Simulation summary

With r2SCAN+rVV10, we obtain for W2MoTe2Se4 in P3m1 an ab-plane hole mass of 0.59 mₑ.
With DFT-r2SCAN, we obtain for Cs3Ba(AsO4)2 in C2/m an effective mass of holes at 6° to the bc-plane normal of 7.8 mₑ, an effective hole mass along a direction tilted 6° from the c axis of 19 mₑ and a b-axis hole mass mh,b of 21 mₑ.